First-principles data

## Li2MnTeO6 (space group P-31c)
r2SCAN+rVV10 results
volume: 10.1 Å³ per atom